Mo4Pt3Cu in Cmm2 was studied in rev-vdW-DF2 (remark: doubtful: it includes the strain energy of another functional's geometry), where its heat of formation equals -0.21 eV/atom.

YGa3N4 in Pmm2 was studied in DD-r²SCANH, where its theoretical E_gap equals 2.90 eV.

thallium cobalt trichloride (TlCoCl3) in P6_3/mmc (under biaxial strain of -0.8% in the (10-10) plane) was studied in DFT-HSE06 (remark: doubtful), where its theoretical E_gap equals 3.11 eV.

Within r²SCAN+D4, La3PSeS in C2 is found to have a theoretical E_gap of 0.00 eV.

Pd2SrSiP in I4mm was studied in HSE12, where its theoretical E_gap equals 0.00 eV.

Within DFT (LDA), Ag3Na3Sb2 in R-3m (uniaxially strained by +2% along [0001]) is found to have an E_strain of 1.249 meV per atom and a uniaxial tensile stress (negative in compression) of 0.882 GPa.

Within MACE-MPA-0 (machine-learned potential), PbNiZr2 in P2_1/m (remark: doubtful: it relaxed to a cell whose proportions differ from the given one's by over 8%) is found to have a heat of formation of -0.25 eV/atom.

Within DD-RSH-CAM, sulphur trioxide (SO3) in P2_1/c (under biaxial strain of +2.25% in the (001) plane) is found to have a theoretical direct band gap of 10.98 eV.

Within DFT-HSE06, Ti3W2Zn in Cmmm is found to have a DOS near E_F (about ±0.2 eV) of 0.668 states/eV per atom.

lead(IV) oxide (PbO2) in I4/m was studied in DFT-r2SCAN, where its frequency of the lowest Γ-point optical mode (negative values denote imaginary frequencies) equals 48.02 1/cm.

Within DFT-r2SCAN, Sr3PbTe4 in Pmmm (remark: without LO-TO splitting) is found to have a highest Γ-point phonon frequency of 134 1/cm.

Sn2Au2Sr in I4/mmm was studied in optPBE-vdW, where its DOS near E_F (about ±0.2 eV) equals 0.464 states/eV per atom.

Within DFT-HSE06, Al5Ga2As2Sb5 in R3m (uniaxially strained by +2.4% along [0001]) is found to have a mean transverse strain ε_trans of -0.449 %.

Within DFT-r2SCAN, NbBiBa2O6 in C2/m is found to have an effective mass of electrons of 0.53 m0.

Within DFT (LDA), Mn2Ge in P6_3/mmc (under biaxial strain of +0.5% in the (0001) plane) is found to have a DOS near E_F (about ±0.2 eV) of 1.015 states/eV per atom, a spin polarization near the Fermi level of -27.70 % and a maximum local spin moment of 2.658 μ_B.

Sc4As3Se in Cmmm was studied in r²SCAN+SOC, where its DOS near E_F (about ±0.2 eV) equals 0.242 states/eV per atom.

Ba4PIBr4 in Cm was studied in DFT-HSE06 (remark: doubtful: it includes the strain energy of another functional's geometry), where its mixing energy relative to Ba4PI5 and Ba4PBr5 in the C2/m structure equals 4.835 meV per atom.

Ge3SiO8 in Immm was studied in SCAN+rVV10 (remark: doubtful: it includes the strain energy of another functional's geometry), where its heat of formation equals -2.19 eV/atom.

hexagonal diamond tin (ε_biax = -1.5% in the (0001) plane, all other strains zero) was studied in GFN1-xTB (tight binding), where its frequency of the lowest Γ-point optical mode (negative values denote imaginary frequencies) equals 16.17 1/cm.

Al2CuPtAg2 in C2 (at the lattice parameters of Ir2PtCuAl2) was studied in HSE03+SOC, where its theoretical E_gap equals 0.00 eV.

Within DFT-r2SCAN, PtTiSi in F-43m is found to have a volume per atom of 16.9 Å^3/atom.

Within DFT-PBEsol, SrPd2Zn in R-3m is found to have a frequency of the lowest Γ-point optical mode (negative values denote imaginary frequencies) of 76.01 1/cm, a ρ_ab (phonon-limited, 300 K) of 5.484 μΩ cm, a 300 K lattice-scattering resistivity along c of 13.82 μΩ cm, a dimensionless electron–phonon coupling λ_el-ph of 0.148 and an electron mean free path λ (300 K) of 24.33 nm.

YAlF6 in Fm-3m (-3% biaxial strain in the (001) plane) was studied in DFT-PBEsol, where its frequency of the lowest Γ-point optical mode (negative values denote imaginary frequencies) equals -111.5 1/cm, its average high-frequency dielectric constant equals 1.984, its polarization-averaged long-wavelength refractive index equals 1.408 and its birefringence (n_e − n_o) equals 0.004.

Zn2Sr in P6/mmm was studied in SevenNet-0 (machine-learned potential) (remark: without LO-TO splitting), where its highest Γ-point phonon frequency equals 112 1/cm.